DFT results

According to r2SCAN molecular dynamics, the recoil ejection of HfF from the surface of amorphous HfO2 with 2 F substituted for each O at 10.0 per nm², from the bare surface (18.36 eV recoil along the outward surface normal applied to HfF as a unit, bridging ligands included, 3 Hf-O, 2 Hf-F and 1 F-Hf surface bonds, Hf 3.39 Å beneath the topmost atom, 1.19 nm² supercell, T = 0 K, single MD trajectory, fragment taken as the kicked atoms with any ligands carried along, less any that detached) (remark: may be off, as the trajectory didn't conserve energy well; a learned potential made the glass) has a rise of the departing fragment (at 330.32 fs) of 6.50 Å and a rise of the departing fragment (at 363.22 fs) of 7.00 Å.